DFT results

| formula | space group | case | functional | result |
|---|---|---|---|---|
| A-site-ordered perovskite DyCu3Fe4O12 | - | at 600 K | r2SCAN+U | four phonon percent of heat carrying phonons scattering 16; tunnelling percent of conductivity 40 |
| LaIrZnAl | R3m | - | r²SCAN | quadrupole coupling size (Ir) 673 MHz; highest NQR line (Ir) 337 MHz |
| PbBi4Te7 | P-3m1 | n-type carriers | HSE06 with spin–orbit coupling | Seebeck coefficient at 900 K (doping 1e+19 per cm³) -24 μV/K |
| BiScS3 | R3c | - | HSE06 with spin–orbit coupling | undoped conductivity over relaxation time (900 K) 0.00050 ×10¹⁸ per Ω m s |